DFT results

When TiWTaC3 (space group C2/c) is calculated with GGA-PBEsol, the ρ is 12.00 g/cm3, the avg. NN distance rNN is 2.162 angstrom, the a is 5.330 angstrom, the b-axis lattice constant is 9.258 angstrom, the c-axis lattice parameter is 5.339 angstrom and the conventional unit-cell parameter β is 109.5 degrees.

When rhombohedral SnMn3P (space group R-3m, #166) is calculated with GGA-PBE, the ρ is 6.272 g/cm3, the avg. NN distance rNN is 2.342 angstrom, the a is 5.840 angstrom, the c-axis lattice parameter is 8.458 angstrom and the average distance from the P site to its 6 nearest neighbors is 2.197 angstrom.